First-principles data

At the r²SCAN+rVV10 level, the reaction [C4H9S]* + TaCl5 → Cl* + [C4H9S]TaCl4 at a full inhibitor layer of butanethiol (bound by BuSH → C4H9S* + ½ H2; 6.1 per nm²), less one molecule per cell, on bare tungsten(110) (lateral cell area: 1.48 nm²) (remark: other bonds change too; the reference layer relaxed to a lower form) shows a reacting Ta-S distance at the transition state of 2.84 Å, a reacting Ta-Cl distance at the transition state of 2.44 Å, a reacting Cl-W distance at the transition state of 2.50 Å and a reacting S-W distance at the transition state of 3.77 Å.